Computed values

Q: What does PBEsol give for LuAlH5F (I4mm, No. 107) (remark: doubtful: the cell and its end members may not have kept one structure)?
A: The energy of mixing ΔE_mix (reference states: LuAlF6 and LuAlH6, both in space group Fm-3m) is 0.486 meV per atom.